Simulation summary

Within LAK on r2SCAN geometries, an In atom (neighbours O at 2.03, 2.09, 2.20, 2.24 and 2.34 Å; nearest metal Zn at 2.88 Å; 2.65 Å from the defect) at interstitial H (charge +1; as a hydroxyl; nearest metals Zn at 2.5 Å, Zn at 2.6 Å, In at 2.7 Å, Zn at 2.9 Å and Zn at 3.0 Å) in non-crystalline InGaZnO₄ formed by cooling at 3 kelvin per picosecond (remark: such values missed their lab check, which had only other elements; a learned potential made the glass) is found to have a C_Q(¹¹⁵In) of -316 MHz and a quadrupolar asymmetry of 0.18.